{"compound": "diamond (carbon)", "system": "substitutional Be, charge 0, spin 1, about Cs symmetry", "method": "PBEsol on HSE06 geometries", "remark": "such values missed their lab check; not corrected for spin contamination", "spin-spin contribution to the zero-field splitting D [MHz]": 1540, "unsigned ZFS E value (electron spin dipolar term only) [MHz]": 416}
{"compound": "4H-SiC", "space_group": "P63mc", "system": "S on C's site next to a vacancy of Si, 4H polytype, charge 0, spin 1, on the hexagonal site of C and the hexagonal site of Si, about Cs symmetry", "method": "DD-PBE0 on HSE06 geometries", "remark": "such values missed their lab check; not corrected for spin contamination", "spin-spin contribution to the zero-field splitting D [MHz]": 1823, "unsigned ZFS E value (electron spin dipolar term only) [MHz]": 187}